Within HSE06 on r2SCAN geometries, an O atom (neighbours Ga at 1.80 Å (which has 4 O), Zn at 1.86 Å (3 O), Zn at 1.91 Å (4 O); 2.9 Å from the defect) at interstitial H (charge 0; as H on metal; nearest metals Zn at 1.7 Å, Zn at 2.8 Å, Ga at 3.2 Å, Ga at 3.3 Å and Ga at 3.4 Å) in a-Ga-Zn-O (cation ratio Ga:Zn = 2:1) (remark: a learned potential made the glass; this form is never the stable one in HSE06) is found to have a s-like net spin within the atom's PAW radius of 0.001 electrons and a n_p↑ − n_p↓ within the atomic PAW sphere of 0.038 electrons.
Reacted C2H2 (inserted into a surface Si-O bond) on amorphous SiO₂ with 4.1 OH groups/nm² (surface coverage 0.69 nm⁻²) was studied in r2SCAN on r2SCAN+rVV10 geometries (remark: one small patch, and a learned potential made the glass; the surface is metastable, as it has a lower form; other products may be lower), where its ΔVL on adsorption with respect to the adsorbate-free substrate equals -0.13 eV.
Within DFT (LDA), sphalerite-type Al₀.₆₇Sc₀.₃₃N with Mg and Hf occupying 8.33% and 8.33% of the cation sublattice, respectively (no applied stress, one SQS realization with cell contents Al₂₄Sc₁₆Hf₄Mg₄N₄₈) (remark: not checked against measurements) is found to have a cell length a of 4.568 Å.
Within r2SCAN on r2SCAN+rVV10 geometries, a surface O atom (bonded to H and 2 Sn; donating an H bond to O; 0.7 Å below the surface's top heavy atom; one of 6 alike) of hydroxylated rutile SnO2(110), with 4.7 terminal OH and 4.7 bridging OH per nm² is found to have a net Bader charge of the oxygen atom in the ground state of -1.30 e and a Q_Bader of O (final state, incl. core-hole charge) of -0.83 e.
Within r2SCAN+rVV10//rev-vdW-DF2, the reaction of adsorbed MoO₂Cl₂ with adsorbed H to form adsorbed MoO₂Cl and adsorbed HCl on the Si-terminated (112) surface of MoSi₂ in the tetragonal structure (remark: this method puts whole depositions too far uphill; the surface itself rearranges) is found to have a reaction energy with each species adsorbed separately of 0.66 eV.
Within LC-ωPBE-D3(BJ)/SMD//B3LYP-D4, the aqueous reaction HF + H15FSi10 (SMILES F[SiH]1[SiH]2[SiH2][SiH]3[SiH2][SiH]([SiH2]2)[SiH2][SiH]1[SiH2]3) → H16F2Si10 (SMILES F[SiH](F)[SiH]1[SiH2][SiH]2[SiH2][SiH2][SiH2][SiH]([SiH2]2)[SiH2]1) (1 molar in pure water, molecules treated as undissociated, explicit solvent omitted) (remark: checked against only a few measurements; the continuum hydrates HF too weakly) is found to have a reaction Gibbs energy Δ_rG at 25 °C of -74.9 kJ mol⁻¹.
Within LC-ωPBE-D3(BJ)/SMD//B3LYP-D4, the aqueous cleavage of the Si-O bond of SiF3-OSiH3 (a cluster model of SiO2) by H2F3⁻ (3 further explicit waters, etchant at 1 mol/L, an alternative to the lowest path found, associative path) (remark: this method missed its lab check) is found to have a ΔG‡(25 °C, largest rise from reactants or any earlier minimum) of 33.7 kJ mol⁻¹.
A Si substitutional on Al (Si_Al) in wurtzite AlN in P6₃mc (total magnetization (μB): 1 for q = 0, 0 for q = -1) was studied in DFT-HSE06 (remark: one charge is never the lowest (negative U); from an extrapolated curve; such barriers missed their lab check, and real ones can be far lower), where its non-radiative electron-capture barrier by Marcus theory, starting from charge state 0 equals 0.30 eV and its Marcus barrier height for hole trapping at the defect with charge -1 equals 2.17 eV.
the reaction Al(EtCp)Cl* → Al(EtCp)* + Cl* on Al-terminated RuAl(100) was studied in harmonic transition-state theory on RPBE//rev-vdW-DF2 (remark: a lower minimum than the products' lies just after the saddle), where its log10(k_rev/s⁻¹) at 300 °C, per site at unit coverages equals 11.4.
Within DFT-HSE06, an O vacancy with added F near the interface of orthorhombic Hf0.5Zr0.5O2(100) on amorphous SiO2 (within orthorhombic-phase Hf₀.₅Zr₀.₅O₂ at a distance of 0.3 Å from interface 1) (remark: one site in one model; not checked against measurements) is found to have an energy required to remove the F atom to a free neutral atom at fixed defect charge +1 of 6.85 eV, an energy required to remove the F atom to a free neutral atom at fixed defect charge 0 of 3.88 eV, an energy required to remove the F atom to a free neutral atom at fixed defect charge -1 of 3.33 eV, a binding energy (positive if bound) relative to a free F atom (Fermi level at the VBM of orthorhombic Hf0.5Zr0.5O2) of 2.20 eV, a binding energy (positive if bound) relative to a free F atom (Fermi level at mid-gap of orthorhombic Hf0.5Zr0.5O2) of 4.99 eV and a binding energy (positive if bound) relative to a free F atom (Fermi level at the CBM of orthorhombic Hf0.5Zr0.5O2) of 3.29 eV.
Within r2SCAN+rVV10, a surface Ir atom (bonded to H and 9 Ir, and to S of the adsorbate; 0.1 Å above the adsorbate-free surface's top heavy atom; one of 2 alike) beside reacted H2S (split into S (on Ir) and 2 × H (on Ir)) on bare Ir(111) (coverage 0.98 per nm²) (remark: other products may be lower) is found to have an internuclear distance of the iridium-hydrogen bond of 1.84 Å, a shortest Ir-Ir bond distance of 2.72 Å, a longest Ir–Ir bond length of 2.77 Å and an interatomic distance of the Ir-S bond (substrate to adsorbate) of 2.29 Å.
A Pd substitutional on Ge (Pd_Ge) in GeSi₃ in P-4m2 (chemically ordered alloy) was studied in r2SCAN with HSE06 band edges (remark: less sure for a partly filled d or f shell; this method missed its lab check), where its donor level (+1/0) above E_v equals 0.24 eV and its donor level (+1/0) below E_c equals 0.68 eV.
Within r2SCAN-D4/SMD//B3LYP-D4 with no outer waters, the aqueous conversion of [Si(C4H4O5)(OH)2(H2O)] (trigonal bipyramidal, singlet, ligand bound by 1 alcohol O and 1 carboxyl O, protonated at carboxyl O) to [Si(C4H4O5)(OH)2] (tetrahedral, singlet, ligand bound by 1 alcohol O and 1 carboxyl O, protonated at carboxyl O) (balanced by liquid water; ligand, in any protonation state: L-malate) (remark: not checked against measurements) is found to have a standard Gibbs free energy change at 25 °C of -2.4 kJ mol⁻¹.
P42/nmc tetragonal HfO₂ containing 12.5% cerium on the metal sites (-2% biaxial strain relative to the polar phase's (111) plane, lowest-energy orientation for this phase, one Hf₂₈Ce₄O₆₄ SQS cell) was studied in r2SCAN+rVV10 (remark: the tetragonal cell is distorted, and is tetragonal only on average), where its mass density ρ equals 9.897 g/cc and its effective polar phonon frequency equals 266 1/cm.
Within DFT-PBEsol, the band of the Si-Si stretch of SiH2 bonded to two Si (mixed with the motion of the slab's own bonds; the lower in wavenumber of 2 such; one mode per cell) at the reacting site before the step SiH2* → Si* + H2(g) (bridging the two atoms of one dimer (Si and Si)) on otherwise clean Si(001)-(2×1) surface (slab model with a cell area of 2.4 nm²) is found to have a d_avg of the bonds involved in the stretching mode of 2.329 Å.
The reaction Si-H + H2 → Si-H + H2 of one molecule with one Si-H bond in silicon (amorphous, hydrogenated, 10 at.% H, cell formula H₁₂Si₁₀₈) (lowest among the bonds of this kind examined) was studied in r2SCAN on r2SCAN+rVV10 geometries (remark: the same calculation in r2SCAN+rVV10 missed its lab check on reaction energies; a learned potential made the glass; some cells of the glass have a lower form; an exchange, so it measures only a rearrangement of the glass), where its ΔE_r (free gas + empty glass → reacted glass + free gaseous byproduct, < 0 if favorable) equals 0.00 eV.
Within transition-state theory on r2SCAN+rVV10, MoO2Cl2 adsorbed on a full inhibitor layer of chlorotrimethylsilane (bound by SiMe3Cl + H* → SiC3H9* + HCl; 2.7 per nm²), less one molecule per cell, on amorphous Al₂O₃ with 7.2 OH/nm² (1.11 nm² periodic slab model) (remark: not checked against measurements; one patch of a glass that a learned potential made; the slab has a lower form; with estimated vibrations) is found to have an Arrhenius parameter E_a of molecular desorption at 400 °C of 1.17 eV, a log10 of the prefactor of molecular desorption in s⁻¹ at 400 °C of 17.8, a decadic logarithm of the molecular desorption rate constant in s⁻¹ at 250 °C of 6.6, a decadic logarithm of the molecular desorption rate constant in s⁻¹ at 400 °C of 9.1 and a decadic logarithm of the molecular desorption rate constant in s⁻¹ at 550 °C of 10.7.
a single Ir adatom at a B step (with a triangular microfacet) of Cu(111) was studied in r2SCAN+rVV10 (remark: this method missed its lab check on metal adatoms; one such structure, met by chance), where its atomic adsorption energy with respect to the isolated atom, once incorporated into or reconstructing the surface equals -6.458 eV.
H⁻ formation from gaseous IrH₂F₂ by electron-induced ion-pair dissociation, leaving IrHF₂⁺ was studied in CCSD(T)//ωB97X-D3(BJ) (remark: not checked against measurements), where its thermodynamic threshold energy at 0 K equals 12.28 eV.
Mo/Co(10-10) (single adatom) was studied in transition-state theory on r2SCAN+rVV10 with RPBE's prefactor (remark: this method missed its lab check on barriers; functionals disagree on its spin), where its single-path hopping rate in the second most favorable direction at 25 °C equals 3.1e-05 s⁻¹, its single-path hopping rate in the second most favorable direction at 100 °C equals 0.073 s⁻¹, its single-path hopping rate in the second most favorable direction at 250 °C equals 510 s⁻¹ and its single-path hopping rate in the second most favorable direction at 400 °C equals 70000 s⁻¹.
Within HSE06 ΔSCF on r2SCAN+rVV10 geometries, a Cl atom (bonded to Mo; one of 2 alike) of intact adsorbed MoOCl4 on amorphous HfO₂ with 6.7 OH groups/nm² (surface coverage 0.84 nm⁻²) (remark: its lab check passed, but had no case like this; one small patch, and a learned potential made the glass; at best metastable, as a reacted form is lower; a bond of the surface opens; less sure, as electrons probably drifted into a level that the hole pulls down) is found to have a Cl 2p3/2 core-level binding energy (CLBE, from the surface's pre-adsorption vacuum level, aligned to one measured peak) of 203.40 eV.
Within DFT-r2SCAN, an H atom (of a hydroxyl; nearest O at 0.978 and 2.04 Å; its O has In at 2.17 Å (which has 5 O), In at 2.32 Å (6 O), In at 2.37 Å (6 O)) at interstitial H (charge -1; as a hydroxyl; nearest metals In at 2.6 Å, In at 2.7 Å, In at 2.8 Å, In at 2.9 Å and In at 3.1 Å) in a-In-Ga-O (cation ratio In:Ga = 3:1) (remark: such values missed their lab check, which had only other elements; a learned potential made the glass; it may ionize in a larger cell; metals trap two of the electrons, and in HSE06 such forms are almost never as stable as charge +1) is found to have a quadrupolar coupling C_Q(²H) of 0.261 MHz and an asymmetry parameter η of the electric field gradient tensor of 0.06.
the gas-phase ligand exchange VOCl3 + Al(CH3)3 → VO(CH3)Cl2 + Al(CH3)2Cl was studied in transition-state theory with Eckart tunneling on r2SCAN-D4//ωB97X-D3(BJ) (remark: not checked against measurements; overstated, as the saddle lies below the reactants), where its log₁₀ of the rate coefficient in cm³ molecule⁻¹ s⁻¹ at 100 °C in the high-pressure limit equals -12.7, its log₁₀ of the rate coefficient in cm³ molecule⁻¹ s⁻¹ at 200 °C in the high-pressure limit equals -13.3, its log₁₀ of the rate coefficient in cm³ molecule⁻¹ s⁻¹ at 300 °C in the high-pressure limit equals -13.6 and its log₁₀ of the rate coefficient in cm³ molecule⁻¹ s⁻¹ at 400 °C in the high-pressure limit equals -13.8.
the gas-phase reaction cyclo[CH(CH2CH3)CH2CH2CH2CH2CH2] → cyclo[CH2CH2CH2CH2CH2CH] + C2H5 was studied in optB88-vdW//PBE0-D3(BJ), where its Δ_rH(298 K) equals 342.2 kJ mol⁻¹.